Computed values

With DD-PBE0 on r2SCAN+rVV10 geometries, we obtain for rutile TiO2 with 1 Be for Ti and 2 F for O in 16 formula units (lowest arrangement found, stress-free, space group P1) (remark: not checked against measurements; the rutile cell is partly reconstructed; the rutile cell can't hold a distortion that may lower it) a computed bandgap energy of 3.24 eV.

Calculations on Al-doped tetragonal (P42/nmc) ZrO2 with Al on 6.25% of cation sites and compensating vacancies on 1.56% of O sites (on a (111) polar-phase template at -2% epitaxial strain, in its own energetically favored orientation, one Zr30Al2O63 quasirandom configuration) with PBEsol (remark: not checked against measurements) yield a computed bandgap energy (counting any defect levels) of 3.87 eV.

With HSE06 on r2SCAN+rVV10 geometries, we obtain for polar orthorhombic (Pca21) Hf0.5Zr0.5O2 with Lu on 6.25% of the cation sites and compensating vacancies on 1.56% of the O sites ((111) film at -2% biaxial strain, one quasi-random Hf15Zr15Lu2O63 cell) (remark: not checked against measurements) a computed bandgap energy (counting any defect levels) of 4.90 eV.

With HSE06 on r2SCAN+rVV10 geometries, we obtain for polar orthorhombic (Pca21) Hf0.5Zr0.5O2 with V on 6.25% of the cation sites and N on 3.12% of the anion sites (stress-free, one Hf15Zr15V2O62N2 SQS, homogeneous ferroelectric reversal along the tetragonal-mediated path) a computed bandgap energy (at the transition state) of 3.51 eV.

Calculations on a single MoS2 sheet placed on a single polar sheet of CuInP2S6 (2×2 on 1×1 unit cells, mismatch taken up by the polar layer, its dipole directed away from MoS2, which is on the side opposite the Cu atoms) with HSE06 on r2SCAN+rVV10 geometries (remark: not checked against measurements) yield a computed bandgap energy of 1.55 eV.

With r2SCAN+rVV10, we obtain for bilayer InSe (parallel, AbbA BccB stacking) (4 GPa out-of-plane compression, bottom-to-top site notation, anions capitalized) (remark: not checked against measurements) a computed bandgap energy of 1.32 eV.

Calculations on polar orthorhombic (Pca21) HfO2 with Y on 6.25% of the cation sites and F on 3.12% of the anion sites (stress-free, one Hf30Y2O62F2 SQS, homogeneous ferroelectric reversal along the tetragonal-mediated path) with HSE06 on r2SCAN+rVV10 geometries (remark: the tetragonal structure is distorted) yield a computed bandgap energy (at the transition state) of 6.29 eV.

With r2SCAN+rVV10, we obtain for GaN (wurtzite), Sc content 20.8% of cation sites (fully relaxed, single Ga38Sc10N48 SQS) (remark: the same calculation in HSE06 missed its lab check) a computed bandgap energy (counting any defect levels) of 2.80 eV.

Calculations on Ba-doped anatase TiO2 with 1 Ba on the Ti sublattice and 2 H at interstitial sites per 8 f.u. (most stable of the configurations tested, unstressed, monoclinic Cm) with r2SCAN+rVV10 (remark: not checked against measurements) yield a computed bandgap energy of 2.20 eV.

With HSE06 on r2SCAN+rVV10 geometries, we obtain for SrTiO3 with the perovskite structure ((001) film clamped to the lattice of SrIrO3, space group Ima2) (remark: not checked against measurements) a computed bandgap energy of 3.62 eV.

With LDA, we obtain for layered hexagonal (held flat) ZnO with uncompensated vacancies on 2.08% of the O sites (no external stress, supercell composition Zn48O47) (remark: the same calculation in HSE06 missed its lab check) a computed bandgap energy (counting any defect levels) of 1.08 eV.

With HSE06 on r2SCAN+rVV10 geometries, we obtain for Pca2₁ HfO2 with 6.25% Ce on the cation sites ((111) film with ε_xx = ε_yy = +3% in the film plane, one Hf30Ce2O64 SQS supercell, homogeneous reversal, former spacer layers carrying the polarization afterwards and former polar layers acting as spacers) a computed bandgap energy (at the transition state) of 4.07 eV.

Calculations on r-TiO2 (rutile phase) (epitaxial (001) film fully strained on SnO2, I-4 phase) with LDA (remark: not checked against measurements) yield a computed bandgap energy of 2.03 eV.

With HSE06 on r2SCAN+rVV10 geometries, we obtain for Mg-substituted polar orthorhombic HfO2 with Mg on 3.12% of cation sites and 1.56% of the O sites vacant to compensate it (Hf31MgO63 SQS (one configuration), (001) film strained biaxially by +1%, collective polarization reversal, o-t-o path) (remark: the tetragonal structure is distorted) a computed bandgap energy (at the transition state) of 5.87 eV.

With LDA, we obtain for an SnS-type monolayer of GeS (at +4% strain along the armchair axis with the other axis held, relaxed from a polar start) (remark: not checked against measurements) a computed bandgap energy of 1.35 eV.

Calculations on ZrO2 with the monoclinic P21/c structure, Be acceptors on 9.38% of the cation sublattice, O-site vacancies (4.69%) providing charge compensation (fully relaxed, single Zr29Be3O61 SQS) with HSE06 on r2SCAN+rVV10 geometries (remark: not checked against measurements) yield a computed bandgap energy (counting any defect levels) of 5.03 eV.